[DFT-HSE06] Hf4C3S (space group R-3m, rhombohedral), neutral hydrogen interstitial (H_i), 32-atom cell, from the pure elements (remark: doubtful: it includes the strain energy of another functional's geometry): ΔEf = 1.22 eV
[DFT-PBEsol] Cs2Rh2NiS4 (space group Fmmm, orthorhombic): magnetic moment per atom = 0.05 Bohr magnetons per atom
[DFT-r2SCAN] Zr4NbN4 (space group I4/m, tetragonal): average volume per atom = 13.0 A^3/atom
[HSE06+D3] Na2HfI6 (space group R-3), sheet, 1 layer: calculated lowest direct band-gap energy E_dir = 3.475 eV